{"compound": "tetragonal SrVBi₂", "space_group": "#139", "method": "PET-OMat-S (machine-learned potential)", "energy of formation [eV/atom]": -0.19}
{"compound": "monoclinic ZrCl₄", "space_group": "#15", "method": "PBE+D3(BJ)", "remark": "doubtful", "lattice constant a [Å]": 12.04, "lattice constant b [Å]": 7.333}
{"compound": "W₂S₃Te", "system": "free-standing 2D crystal", "method": "DFT (r2SCAN)", "remark": "doubtful", "ionization energy [eV]": 5.01}
{"compound": "hexagonal W₃AlC₂", "space_group": "#194", "system": "+1.12% shear strain between [11-20] and [0001]", "method": "DFT-PBEsol", "density of states within about 0.4 eV of the Fermi level [states/eV per atom]": 0.649, "energy relative to the unstrained cell [meV/atom]": 0.516, "shear stress [GPa]": 1.224}